According to r²SCAN, the TiGeAs (001) surface in P4/nmm has a specific surface energy of 0.9 J m⁻².
At the r²SCAN+rVV10 level, the Lu2CdS4 (101) surface in Pnma shows a specific surface energy of 0.9 J m⁻².
According to r²SCAN+rVV10, the (100) surface of A15 Ti3Hg in Pm-3n has a specific surface energy of 2.3 J m⁻².
According to r²SCAN, the Zr3Mo2Ga3B (11-21) surface in P63/mcm has a specific surface energy of 2.4 J m⁻².
According to r²SCAN+rVV10, the BaSiH2 (120) surface in Pnma has a specific surface energy of 0.7 J m⁻².
According to r²SCAN, the (100) surface of MnAl12 in Im-3 has a specific surface energy of 1.2 J m⁻².
At the r²SCAN level, the CsCl-type LaAg (110) surface shows a specific surface energy of 0.8 J m⁻².
At the r²SCAN level, the TiSn2O4 (110) surface in P42/mbc shows a specific surface energy of 0.3 J m⁻².
At the r²SCAN+rVV10 level, the B19 MoPt (001) surface shows a specific surface energy of 2.8 J m⁻².
At the r²SCAN+rVV10 level, the (102) surface of Zr11Te8 in P2/m shows a specific surface energy of 1.1 J m⁻².
According to r²SCAN+rVV10, the Th2PtGe2As (011) surface in Imm2 has a specific surface energy of 1.4 J m⁻².
At the r²SCAN+rVV10 level, the MgIBr (10-13) surface in P-3m1 shows a specific surface energy of 0.2 J m⁻².